LAK with a full core hole on r2SCAN geometries run on low-density a-InGaZnO₄ model with ρ = 5.53 g·cm⁻³, O atom (neighbours Ga at 1.81 Å (which has 4 O), Ga at 1.83 Å (4 O), In at 2.18 Å (6 O)), pristine, quenched model 5, 1 eV broadening, energies calibrated against the measured ZnO peak (remark: such values missed their lab check; a learned potential made the glass) finished: onset of the O K-edge absorption (where the cross-section reaches 0.25 Mb) = 532.35 eV, centroid of the O K-edge absorption (over 528 to 548 eV) = 538.75 eV, peak energy of the O K-edge absorption (1st of 3 peaks) = 534.1 eV, peak energy of the O K-edge absorption (2nd of 3 peaks) = 536.6 eV, peak energy of the O K-edge absorption (3rd of 3 peaks) = 545.1 eV